formula	case	theory	remark	Fermi-contact hyperfine coupling a for silicon-29 [MHz]	anisotropic ²⁹Si hyperfine constant b (A∥ = a + 2b) [MHz]
Si	V_Si-Al_Si associate, charge -1, spin 1, about D3d symmetry, nucleus: Si with 3 Si at 2.35 to 2.41 Å and 1 Al at 2.76 Å, with the most spin, mean of 6 alike	PBEsol on HSE06 geometries	the ground state is unsure; the isotropic part lacks core polarization	-69.4	-7.50